Computed values

1. dihafnium sulfide in P6_3/mmc, #194, uniaxial strain ∥ [11-20]: +2.4%: HSE theoretical band gap 0.00 eV
2. LaAuNiZn in R3m: HSE V/N 20.4 Å³/atom